Calculated properties

## Mg2CuIn2 (space group I4/mmm), (001) surface
RPBE results
E_ads(H) from RPBE: 0.71 eV

## LiLaBi (10-11) (space group P63/mmc)
RPBE results
E_ads(H) from RPBE: -1.07 eV
E_ads(N) from RPBE: -3.12 eV
difference in energy of adsorption (H minus N) at the GGA-RPBE level: 2.05 eV

## NdNi2Sn2 (001) (space group P4/nmm)
RPBE results
E_ads(H) from RPBE: -0.04 eV
E_ads of CH3 (RPBE): 0.75 eV
RPBE ΔΔE_ads (H − CH3): -0.79 eV

## Eu2Co2SiN (space group Immm), (001) surface
RPBE results
E_ads(H) from RPBE: -0.45 eV
E_ads(N) from RPBE: 0.24 eV
difference in energy of adsorption (H minus N) at the GGA-RPBE level: -0.69 eV

## FeNiP (11-21) (space group P-62m)
RPBE results
E_ads(H) from RPBE: -0.44 eV

## ZrIn3 (112) (space group I4/mmm)
RPBE results
E_ads(H) from RPBE: -0.16 eV
E_ads of CO (RPBE): -1.34 eV
RPBE ΔΔE_ads (H − CO): 1.18 eV

## TiNb6S8 (001) (space group P2/m)
RPBE results
E_ads(H) from RPBE: -0.72 eV

## FeCoAs2 (101) (space group Pmn21)
RPBE results
E_ads(H) from RPBE: -0.16 eV
E_ads(S) from RPBE: -0.58 eV
difference in energy of adsorption (H minus S) at the GGA-RPBE level: 0.42 eV